Simulation summary

Ru(0001)-(1×1)-H with H in all fcc hollows, surface Ru atom (bonded to 3 H and 9 Ru, and to Al of the adsorbate; 0.1 Å above the adsorbate-free surface's top heavy atom) beside intact adsorbed Al(NMe2)3, areal coverage of 0.99 per square nanometer by r²SCAN+rVV10 (remark: a bond of the surface opens) => distance from Ru to its nearest bonded H neighbour 1.69 Å, largest bond length d(Ru–H) 1.80 Å, minimum bond distance r_min(Ru–Ru) 2.67 Å, largest bond length d(Ru–Ru) 2.75 Å, distance from surface Ru to the bonded Al atom of the adsorbate 2.63 Å